Ag2HgGeSeS3 (space group Cm); DFT (r2SCAN); electron mass in the lightest direction: 0.10 mₑ; electron mass in the heaviest direction: 0.14 mₑ; electrons' distance to the next band at their edge: 2.42 eV; electrons' least distance to the next band, among the states near their edge: 2.32 eV; distance from the electrons' edge to the other spin's: 0.00 eV; hole mass in the lightest direction: 0.46 mₑ
Mn3Si (space group I4/mmm); DFT (r2SCAN); bulk modulus: 150 GPa
Ga2Te2Se (space group Cc); AMSET without the carriers' screening of phonons (r²SCAN's bands fitted to HSE06's, with spin-orbit coupling); share of polar phonons in the pure crystal's scattering of holes at 600 K: 94 %; ratio of the best axis's peak power factor with holes at 600 K by AMSET to the worst axis's at that doping: 1.5; peak power factor with holes at 600 K by AMSET along the best axis: 11.5 μW/(cm K²); conductivity with 10¹⁹ holes per cm³ at 600 K by AMSET: 31 S/cm; mobility with 10¹⁹ holes per cm³ at 600 K by AMSET: 19 cm²/(V s)
CaMg2F6 (space group C2/m); DFT (r2SCAN) (remark: without LO-TO splitting); top optical phonon: 564 cm⁻¹
HfVIr (space group Imma); DFT (r2SCAN); shear modulus: 93 GPa; Young's modulus: 247 GPa
Sc3GaS6 (space group R3); DFT (r2SCAN); bulk modulus: 87 GPa
GeTeSe (10-2) surface (space group P2_1/m); r²SCAN+rVV10; surface energy: 0.3 J/m²
YPtGa (space group Pnma); DFT (r2SCAN); energy of formation: -1.2 eV per atom
PdV2O6 (space group C2/c); Boltzmann equation in r²SCAN+U; share of the lattice thermal conductivity that is tunnelling between modes at 300 K by the Boltzmann equation in r2SCAN+U: 11.51 %; ratio of the lattice thermal conductivity in r2SCAN+U at 300 K in the best direction to that in the worst: 1.81; lattice thermal conductivity in r2SCAN+U at 300 K in the worst direction: 2.79 W/(m K); mean width of the phonons, as a share of their frequency, in r2SCAN+U at 300 K: 2.7 %; mean lattice thermal conductivity at 300 K by the Boltzmann equation in r2SCAN+U: 3.69 W/(m K)
ZnBeTe2 (space group I-42d), (110) surface; DFT (r2SCAN); surface energy: 0.4 J/m²
HfAg (space group P4/nmm); DFT (r2SCAN); volume: 19 Å³ per atom
YAgTe2 (001) surface (space group P-42_1m); r²SCAN+rVV10; ionization potential: 5.3 eV
La2GeCl2 (space group R-3m), temperature: 900, bands: hse06, carriers: holes, doping: 19; perturbation theory (r²SCAN); electronic permittivity, as AMSET was given it: 10.1
RhZn7 (space group Fm-3m); DFT (r2SCAN); density: 8.49 g/cm³; energy above competing phases: 45 meV/atom; cohesive energy: 2.15 eV/atom; states at Fermi level: 0.31 per eV per atom
CuHg2AlTe4 (space group Pmn2_1); Boltzmann equation in r²SCAN+rVV10; share of the lattice thermal conductivity that is tunnelling between modes at 300 K by the Boltzmann equation in r2SCAN: 8.23 %; ratio of the best direction's lattice thermal conductivity to the worst's at 300 K by the Boltzmann equation in r2SCAN: 1.68; lattice thermal conductivity in its worst direction at 300 K by the Boltzmann equation in r2SCAN: 0.79 W/(m K); mean width of the phonons, as a share of their frequency, at 300 K by the Boltzmann equation in r2SCAN: 4.25 %; mean lattice thermal conductivity at 300 K by the Boltzmann equation in r2SCAN: 1.03 W/(m K); mean lattice thermal conductivity in r2SCAN with dispersion forces at 300 K in grains of 50 nm: 0.600 W/(m K)
BaZnIn (space group C2/m); anisotropic Eliashberg theory in r²SCAN; superconducting temperature by anisotropic Eliashberg theory in r2SCAN, with any correction for spin-orbit coupling: 5.4 K
Mg4Te3Se (space group P-43m); r²SCAN+rVV10; density: 3.70 g/cm³; energy above competing phases: 20 meV/atom; cohesive energy: 3.30 eV/atom
ScTi2O5 (space group C2/c), wavelength: 633, thickness: 10; PBEsol, from the optical spectrum; plasma energy of the free electrons: 1.73 eV
Cu2MoO5 (space group C2/m); r²SCAN+U; theoretical least direct gap: 1.85 eV; theoretical band gap with spin-orbit coupling: 1.73 eV
Sc3MoN4 (100) surface (space group I-43m); DFT (r2SCAN); surface energy: 1.4 J/m²
spiroffite (Mn2Te3O8); r²SCAN+U, with HSE06's ε∞; highest vibration at Γ, with the longitudinal shift: 768 cm⁻¹; static birefringence: 2.43
ScVNi2Sn2 (space group R3m); AMSET without the carriers' screening of phonons (r²SCAN's bands fitted to HSE06's, with spin-orbit coupling); share of polar phonons in the pure crystal's scattering of holes at 600 K: 84 %; ratio of the best axis's peak power factor with holes at 600 K by AMSET to the worst axis's at that doping: 3.3; peak power factor with holes at 600 K by AMSET along the best axis: 83.4 μW/(cm K²); conductivity with 10¹⁹ holes per cm³ at 600 K by AMSET: 32 S/cm; mobility with 10¹⁹ holes per cm³ at 600 K by AMSET: 19 cm²/(V s)
ZnBe3Se4 (space group R3m); DFT (r2SCAN); net moment: 0.0 μB per atom
Sr2N (space group R-3m); r²SCAN+rVV10; net moment: 0.0 μB per atom